DFT results

* F1 La1 Se1 (space group Pnma, no. 62): r2SCAN+rVV10 elastic modulus c44 22.7 GPa, elastic modulus c55 24.1 GPa, elastic modulus c66 10.6 GPa
* Mg1 Pt5 (space group Cmmm, no. 65): r²SCAN elastic modulus c44 114 GPa, elastic modulus c55 116 GPa, elastic modulus c66 91.8 GPa